{"compound": "Cs3OI", "space_group": "P63/mmc", "method": "r²SCAN+rVV10", "ρ_calc [g/cm³]": 4.62, "energy relative to competing phases [meV atom⁻¹]": -63, "atomisation energy per atom [eV atom⁻¹]": 2.83}
{"compound": "monoclinic BaRu₂O₅F₂", "space_group": "#5", "method": "r²SCAN+rVV10", "ρ_calc [g/cm³]": 4.78, "energy relative to competing phases [meV atom⁻¹]": 460, "atomisation energy per atom [eV atom⁻¹]": 4.72}
{"compound": "cubic double perovskite Sr₂CrNbO₆", "method": "DFT-PBE", "ρ_calc [g/cm³]": 5.55, "atomisation energy per atom [eV atom⁻¹]": 6.05}
{"compound": "monoclinic K₃Au₂F₉", "space_group": "#12", "method": "DFT-PBEsol", "ρ_calc [g/cm³]": 4.40}
{"compound": "tetragonal Rb₂CuZn₃Sb₄", "space_group": "#132", "method": "r²SCAN+rVV10", "ρ_calc [g/cm³]": 5.60, "energy relative to competing phases [meV atom⁻¹]": 41, "atomisation energy per atom [eV atom⁻¹]": 2.48, "DOS at EF [per eV per atom]": 0.21}
{"compound": "tetragonal lanthanum oxyfluoride", "method": "r²SCAN+rVV10", "ρ_calc [g/cm³]": 6.15, "atomisation energy per atom [eV atom⁻¹]": 6.77, "expt.": "LaOF (CaF2 type, Fm-3m): density = 6 g/cm³ (X-ray density from lattice constants, X-ray diffraction)"}
{"compound": "orthorhombic lead(II) oxide (PbO)", "space_group": "#72", "method": "r²SCAN+rVV10", "ρ_calc [g/cm³]": 9.58, "energy relative to competing phases [meV atom⁻¹]": 9, "atomisation energy per atom [eV atom⁻¹]": 4.24, "expt.": "PbO (phase not stated): density = 9.53 g/cm³ (specific gravity; yellow lead oxide, sold as litharge), cohesive energy = 661.5 kJ/mol (298.15 K, atomisation enthalpy at 298 K)"}
{"compound": "Rb2CuTaSe4", "space_group": "F222", "method": "r²SCAN+rVV10", "ρ_calc [g/cm³]": 5.02, "energy relative to competing phases [meV atom⁻¹]": -6, "atomisation energy per atom [eV atom⁻¹]": 4.23}